Calculated properties

- Hf₀.₅Zr₀.₅O₂ (polar orthorhombic, No. 29) doped with Y and P on 3.12% and 3.12% of the cation sites respectively, σ = 0, single SQS configuration, Hf₁₅Zr₁₅YPO₆₄: r²SCAN mean static k value at fixed strain 24.0, static k value along the long a-axis at fixed strain 20.5, clamped static relative permittivity along b 25.4, static dielectric constant along the polar c axis at fixed strain 26.2
- bare AlN (101̄0) surface, reaction C3H8(g) → CH(CH3)2* + H* (dissociative adsorption; CH(CH3)2 goes to the Al atom and H to the N atom) at two top atoms that face each other across a trough (bare Al and bare N), in-plane supercell area of 1.23 nm²: RPBE//r2SCAN+rVV10 (remark: not checked against measurements) reactant adsorption energy (negative if bound) 0.13 eV, product energy relative to the isolated reactants -0.23 eV
- indium zinc oxide (amorphous, 1 In per 2 Zn), Zn atom (bonded to 4 O at 1.90 to 2.25 Å), pristine, quenched model 7: LAK on r2SCAN geometries (remark: such values missed their lab check; a learned potential made the glass) ⁶⁷Zn NMR quadrupolar coupling parameter C_Q 39.8 MHz
- R3m phase of InGaZnO₄ with germanium impurities occupying 4% of the gallium lattice sites (4.9×10²⁰ per cm³), gallium and zinc occupying different crystal layers, neutral dopant superlattice, r2SCAN cell parameters of the undoped host, SOC excluded: TASK on r2SCAN geometries (remark: the same calculation in HSE06 missed its lab check) Burstein–Moss shift ΔE_BM (undoped host, rigid bands, same electron concentration) 0.721 eV, optical effective mass of the undoped host in the rigid-band approximation at the same electron concentration 0.369 mₑ, unscreened plasma energy of the undoped host in the rigid-band approximation at the same electron concentration 1.35 eV
- reaction 2 MoCl5(g) + 10/3 NH3(g) → Mo2N(s) + 7/6 N2(g) + 10 HCl(g): RPBE//rev-vdW-DF2 (remark: this method missed its lab check, putting depositions too far uphill) E_elec(products) − E_elec(reactants) 3.22 eV, Gibbs free energy of reaction at 200 °C and 1 bar partial pressure of each gas -1.27 eV, Gibbs free energy of reaction at 300 °C and 1 bar partial pressure of each gas -1.99 eV, Gibbs free energy of reaction at 400 °C and 1 bar partial pressure of each gas -2.72 eV
- N on O's site near the interface of amorphous HfO2 on amorphous InGaZn4O7, 5.5 Å into the amorphous HfO2 from interface 2, at a site bonded to 4 Hf: HSE06 (remark: one site in one model; this method missed its lab check) A_iso(14N) of the atom with the highest spin population, q = +3 23.8 MHz
- nitrogen vacancy with added hydrogen near the interface between Si₃N₄ and (001) silicon, 3.7 Å deep in a-Si₃N₄, measured from interface 1: TASK (remark: one site in one model; one charge is only metastable; the passivant doesn't stay bonded at the defect; its depth differs with its charge; the same calculation in HSE06 missed its lab check) thermodynamic transition level ε(+2/+1) relative to the Si valence band maximum -0.02 eV
- reaction acac* → CH3CCHC(CH3)O* + O* on Al/Cu-terminated θ-CuAl2(101), acac: acetylacetonate: r2SCAN+rVV10//rev-vdW-DF2 (remark: not checked against measurements; the surface itself rearranges) reaction energy E_rxn, non-interacting separate adsorbates -0.97 eV
- aqueous-phase [Ca(C₃H₃O₄)(H₂O)₆]+, dodecahedral, singlet, ligand bound by 2 carboxyl O, protonated at carboxyl O; ligand, in any protonation state: malonate: ωB97M-V/SMD//B3LYP-D4 with 12 explicit outer waters total intrinsic atomic orbital (IAO) charge on the outer waters 0.30 e
- AlNi₃ [#221], Cu3Au-type (L1_2), tensile loading in the [100] direction, zero transverse and shear stresses: PBEsol (remark: not checked against measurements; in PBEsol an instability sets in before the peak) critical engineering strain ε_c at peak tensile stress 35 %
- CaF2 [Fm-3m], Bi on Ca's site: HSE06 (remark: spin-orbit coupling matters here, and is left out; the carriers may be the host's own; a charge may not be stable; the host's gap may be too narrow) (+3/+2) defect level above the top of the valence band 0.74 eV, (+3/+2) defect level below the bottom of the conduction band 8.70 eV, (+2/+1) defect level above the top of the valence band 1.19 eV, (+2/+1) defect level below the bottom of the conduction band 8.26 eV
- Ge-Ge cleavage by OH⁻(aq) in SiGe modeled as the Ge(SiH₃)₂(OH)-GeH₃ cluster, explicit solvation by 3 further H2O, 1 mol dm⁻³ etchant, by an associative mechanism: ωB97M-V/C-PCM//B3LYP-D4 (remark: this method missed its lab check; ωB97M-V's barriers for Ge and SiGe are far above those from measured etch rates) Gibbs energy of activation at 25 °C taken as the largest increase from the reactants or any preceding minimum 72.9 kJ mol⁻¹, per-bond log10 TST rate (rate in s⁻¹) for 1 M etchant at T = 25 °C 0.0
- beta-Ga₂O₃, S incorporated on the O sublattice next to Li incorporated on the Ga sublattice (SO–LiGa), charge -1, spin 1/2, on the Ga site with 4 O at a mean 1.84 Å and the O site with 3 Ga at a mean 1.91 Å, about Cs symmetry, nucleus: O with 4 Ga at 1.87 to 2.09 Å, 3.03 Å from the atom with the most spin, mean of 2 alike: r2SCAN on HSE06 geometries (remark: this charge is never the stable one; in a test radical the isotropic part was over 25% off the all-electron value) a_iso(¹⁷O) -7.21 MHz, anisotropic part b of the ¹⁷O hyperfine interaction (A∥ = a_iso + 2b) -4.26 MHz
- H/Si(100)-(2×1) with H-Si-Si-H dimers, etch step H2O2(g) → H2O (near the surface, with no covalent bond to it) + O (on the site's neighbour Si and a further Si), with the surface's Si-Si parted (the first reaction of H2O2 near the Si-Si back bond of (*Si)2(*SiH)SiH; biaxially strained by +2%), simulation cell of 1.23 nm²: RPBE//r2SCAN+rVV10 (remark: r2SCAN+rVV10 missed its lab check on barriers; another bond may react more easily) reaction barrier measured from the adsorbed initial state 0.79 eV, relative TS energy (separated reactants = 0) 0.89 eV, reverse activation energy 5.04 eV, ΔE‡_overall (maximum of E_j − E_i with state j after state i) 0.89 eV
- Ru(0001), with a quarter layer of O in hcp hollows (2×2), surface Ru atom (bonded to 9 Ru, and to Br and Ti of the adsorbate; 1.2 Å below the adsorbate-free surface's top heavy atom) beside intact adsorbed TiBr4, coverage 0.99 per nm²: PBEsol ΔSCF on r2SCAN+rVV10 geometries (remark: its lab check passed, but had no case like this; partly dissociated, with a bond stretched by over 18%; at best metastable, as a reacted form is lower; a bond of the surface opens) BE(Ru 3d5/2) relative to the Fermi edge with single-line experimental calibration 279.79 eV, ΔE_B(Ru 3d5/2) relative to the substrate line -0.20 eV
- ordered Hf₀.₅Zr₀.₅O₂ [#7], Ta incorporated on the Hf sublattice next to C incorporated on the O sublattice (TaHf–CO), polar orthorhombic phase, Hf and Zr in alternate (001) planes, charge 0, spin 1/2, on the O site with 2 Hf and 1 Zr at a mean 2.11 Å, about C1 symmetry, nucleus: O with 1 Hf at 2.13 Å, 2 Zr at 2.15 to 2.28 Å and 1 Ta at 2.21 Å, 2.73 Å from the atom with the most spin: HSE06 (remark: this charge is never the stable one) N_p↑ − N_p↓ in the atom's PAW sphere 0.029 electrons